DFT results

With DFT (r2SCAN), we obtain for an O atom (bonded to 3 In and 1 Ga at 1.95 to 2.20 Å) in a-InGaZnO4 model prepared by cooling at 270 K/ps (undefected host, quenched structure no. 1) (remark: such values missed their lab check; a learned potential made the glass) a ¹⁷O quadrupole coupling C_Q (eQV_zz/h) of 1.08 MHz and an electric field gradient asymmetry parameter of 0.52.